{"compound": "Ti10FeSb5", "space_group": "I422", "method": "r²SCAN", "partial DOS of Ti 3d states at E_F per eV and Ti atom": 0.99, "partial DOS of Fe 3d states at E_F per eV and Fe atom": 0.81, "partial DOS of Sb 5s states at E_F per eV and Sb atom": 0.007, "partial DOS of Sb 5p states at E_F per eV and Sb atom": 0.064}
{"compound": "Mg2Pt3Al2", "space_group": "R-3m", "method": "r²SCAN", "partial DOS of Pt 5d states at E_F per eV and Pt atom": 0.12, "partial DOS of Al 3p states at E_F per eV and Al atom": 0.28}
{"compound": "NiPtZnAl", "space_group": "P4mm", "method": "r²SCAN", "partial DOS of Ni 3d states at E_F per eV and Ni atom": 0.57, "partial DOS of Pt 5d states at E_F per eV and Pt atom": 0.28, "partial DOS of Zn 3d states at E_F per eV and Zn atom": 0.009, "partial DOS of Al 3p states at E_F per eV and Al atom": 0.26}
{"compound": "ScAgSi", "space_group": "Pnma", "method": "r²SCAN", "partial DOS of Sc 3d states at E_F per eV and Sc atom": 0.27, "partial DOS of Ag 4d states at E_F per eV and Ag atom": 0.020, "partial DOS of Si 3p states at E_F per eV and Si atom": 0.033}
{"compound": "Zr4PdAg", "space_group": "P4/mmm", "method": "r²SCAN", "partial DOS of Zr 4d states at E_F per eV and Zr atom": 0.47, "partial DOS of Pd 4d states at E_F per eV and Pd atom": 0.24, "partial DOS of Ag 4d states at E_F per eV and Ag atom": 0.030}
{"compound": "TaH", "space_group": "Cccm", "method": "r²SCAN", "partial DOS of Ta 5d states at E_F per eV and Ta atom": 0.38, "partial DOS of H 1s states at E_F per eV and H atom": 0.002}
{"compound": "ZrNi5Sb", "space_group": "P4/mmm", "method": "r²SCAN", "partial DOS of Zr 4d states at E_F per eV and Zr atom": 0.24, "partial DOS of Ni 3d states at E_F per eV and Ni atom": 0.43, "partial DOS of Sb 5s states at E_F per eV and Sb atom": 0.090, "partial DOS of Sb 5p states at E_F per eV and Sb atom": 0.33}
{"compound": "Pd2BiAs", "space_group": "R-3m", "method": "r²SCAN", "partial DOS of Pd 4d states at E_F per eV and Pd atom": 0.26, "partial DOS of Bi 6s states at E_F per eV and Bi atom": 0.020, "partial DOS of Bi 6p states at E_F per eV and Bi atom": 0.37, "partial DOS of As 4s states at E_F per eV and As atom": 0.040, "partial DOS of As 4p states at E_F per eV and As atom": 0.55}
{"compound": "LaSc2MgPd4", "space_group": "R-3m", "method": "r²SCAN", "partial DOS of La 5d states at E_F per eV and La atom": 1.07, "partial DOS of La 4f states at E_F per eV and La atom": 0.075, "partial DOS of Sc 3d states at E_F per eV and Sc atom": 1.06, "partial DOS of Pd 4d states at E_F per eV and Pd atom": 0.11}
{"compound": "Ni6GeSi", "space_group": "P4/mmm", "method": "r²SCAN", "partial DOS of Ni 3d states at E_F per eV and Ni atom": 0.67, "partial DOS of Ge 4s states at E_F per eV and Ge atom": 0.00, "partial DOS of Ge 4p states at E_F per eV and Ge atom": 0.055, "partial DOS of Si 3p states at E_F per eV and Si atom": 0.050}
{"compound": "Pd5Pt5In2", "space_group": "C2/m", "method": "r²SCAN", "partial DOS of Pd 4d states at E_F per eV and Pd atom": 0.74, "partial DOS of Pt 5d states at E_F per eV and Pt atom": 1.03, "partial DOS of In 5s states at E_F per eV and In atom": 0.081, "partial DOS of In 5p states at E_F per eV and In atom": 0.16}
{"compound": "ZrCo2B2", "space_group": "I4/mmm", "method": "r²SCAN", "partial DOS of Zr 4d states at E_F per eV and Zr atom": 0.41, "partial DOS of Co 3d states at E_F per eV and Co atom": 0.45, "partial DOS of B 2p states at E_F per eV and B atom": 0.12}